Simulation summary

MACE-MPA-0 (machine-learned potential) predicts that a neutral Ba vacancy in Ba<sub>2</sub>NbSnO<sub>6</sub> (P4/mmm) (30-atom cell, from the pure elements) has a formation energy E<sub>f</sub> of 2.81 eV. LAK gives a neutral In vacancy in InGa2N3 (I-4m2) (30-atom cell, from the pure elements) (remark: doubtful: it includes the strain energy of another functional's geometry) a formation energy E<sub>f</sub> of 5.45 eV. r2SCAN gives a neutral Pd vacancy (site 2 of 2) in Pd<sub>3</sub>Cu (I4/mmm) (32-atom cell, Cu-rich) (remark: doubtful: it includes the strain energy of another functional's geometry) a formation energy E<sub>f</sub> of 0.99 eV. PET-OMat-S (machine-learned potential) gives a neutral Ti vacancy in TiMoAl<sub>4</sub> (Amm2) (under -1% of biaxial strain in the (010) plane (on the ordered crystal's own axes), 36-atom cell, from the pure elements) (remark: doubtful: the cell isn't fully relaxed) a formation energy E<sub>f</sub> of 1.50 eV. MACE-MPA-0 (machine-learned potential) gives a neutral Mo antisite on the W site in WMo<sub>2</sub>Si<sub>6</sub> (C222) (36-atom cell, from the pure elements) a formation energy E<sub>f</sub> of -0.60 eV. PBEsol gives a neutral Ge antisite on the Sn site in ordered Sn<sub>0.5</sub>Ge<sub>0.5</sub>O<sub>2</sub> (Cmmm) (24-atom cell, from the pure elements) a formation energy E<sub>f</sub> of 0.12 eV. r2SCAN predicts that a neutral Zn vacancy in cubic ZnTe (32-atom cell, Zn-rich) (remark: doubtful: it includes the strain energy of another functional's geometry) has a formation energy E<sub>f</sub> of 2.83 eV. LDA predicts that a neutral Na vacancy in NaSnP (P63mc) (24-atom cell, from the pure elements) (remark: doubtful) has a formation energy E<sub>f</sub> of 1.58 eV.